Calculated properties

Within BKS (force field), low quartz (SiO2) (-3% biaxial strain in the (0001) plane, other dimensions held) is found to have a lowest optical-branch frequency at the BZ center (negative for an imaginary mode) of 185.4 cm^-1.

Ni3Cu3Al2 [P-4m2, tetragonal] was studied in PET-OMat-S (machine-learned potential), where its lowest optical-branch frequency at the BZ center (negative for an imaginary mode) equals 145.3 cm^-1.

RhRu2Ag [P3m1, trigonal] was studied in PET-OMat-S (machine-learned potential), where its lowest optical-branch frequency at the BZ center (negative for an imaginary mode) equals 64.40 cm^-1.

ordered Ga0.25Sc0.75N [P-43m, cubic] was studied in PET-OMat-S (machine-learned potential), where its lowest optical-branch frequency at the BZ center (negative for an imaginary mode) equals 201.5 cm^-1.